DFT results

SCAN+rVV10 predicts that BaRhBiO6 [P312] has a largest atomic spin magnetic moment of 1.033 μB.
PBEsol+SOC predicts that Cl1 N1 U1 [P4/nmm, #129] has a largest atomic spin magnetic moment of 1.464 μB and a largest magnitude of the atomic orbital moment μL of 1.572 μB.
r2SCAN+rVV10 gives F4 Rb2 V1 [I4/mmm, #139] a largest atomic spin magnetic moment of 2.397 μB.
DFT-r2SCAN predicts that Al incorporated on the Si sublattice in In6 N8 Si1 Zn1 [P-42m, #111] (1 in every 4 substituted) has a largest atomic spin magnetic moment of 0.065 μB.